According to r2SCAN+rVV10, SrNiRuGe2 in I-4m2 (-1.5% biaxial strain in the (001) plane) has a cell volume per atom of 18 Å³/atom.
At the r2SCAN meta-GGA level, rhombohedral SrSnS2 in R-3m shows a harmonic mean of the directional hole effective masses of 0.369 m₀.
At the HISS level, monoclinic TiSn2Se6 in C2/m shows a calculated minimum direct energy gap of 1.257 eV.
According to r2SCAN meta-GGA, tetragonal TiMoN in P4/nmm (on the lattice of HfMoN) has a density of states within about 0.2 eV of the Fermi energy of 0.606 states/eV per atom.
At the DFT (PBEsol) level, cubic MoPbO4 in P2_13 shows a formation enthalpy of -1.8 eV per atom. Measurements on MoPbO4 (wulfenite, I41/a) find a formation enthalpy of -1051.9 kJ/mol, or -1.817 eV/atom (298.15 K).
According to vdW-DF-cx, monoclinic KLiMgO2 in C2/m (remark: doubtful) has a harmonic mean of the directional hole effective masses of 2.801 m₀.
At the HSE06 hybrid DFT level, tetragonal ScMn2Si2 in I4/mmm (remark: doubtful; without LO-TO splitting) shows a highest-frequency Γ mode without LO–TO splitting of 497 1/cm.
At the r2SCAN+D3(BJ) level, alpha-platinum(IV) oxide in P-3m1 shows a lattice constant a of 3.121 Å, a c lattice constant of 4.087 Å, a ρ_calc of 10.94 g cm⁻³, a mean NN distance of 2.028 Å and an average distance from O to its 3 nearest neighbors of 2.028 Å. As measured, it has a = 3.1, c = 4.161 Å (α, CdI2 type, powder X-ray diffraction) and a density of 10.2 g/cm³.
At the MS2 level, cubic Li3Ga in Fm-3m (-3.6% biaxial strain in the (110) plane) shows a calculated bandgap energy of 0.0 eV.
At the MACE-MPA-0 (machine-learned potential) level, tetragonal BeCuAgGeTe4 in I-4 shows a cell volume per atom of 28 Å³/atom.
According to r2SCAN meta-GGA, tetragonal Hg2SiTe4 in I-42m (remark: doubtful) has a harmonic mean of the directional hole effective masses of 0.214 m₀.
According to rev-vdW-DF2, tetragonal ordered TaGe0.25Si1.75 in P4mm has a cell volume per atom of 15 Å³/atom.
At the DFT (PBEsol) level, tetragonal TaMo2Ga in P4/mmm shows a B0 of 223 GPa.
According to DFT (PBEsol), monoclinic Cd6Te5Se in Cm has a calculated bandgap energy of 0.5 eV.
At the r2SCAN meta-GGA level, Pd3In in Pm-3m (-0.75% biaxial strain in the (111) plane) shows a cell volume per atom of 16 Å³/atom.
According to DFT (PBEsol), monoclinic AuAsO2 in P2_1/m has an average distance from Au to its 2 nearest neighbors of 2.052 Å.